DFT results

* Ba2ZrSnO6 in R-3: MS-PBEl mixing energy relative to BaSnO3 and BaZrO3 in the R-3c structure -23.70 meV/atom